According to r²SCAN, SrSbO2Cl (P21/m) has a volume per atom of 21 Å³/atom.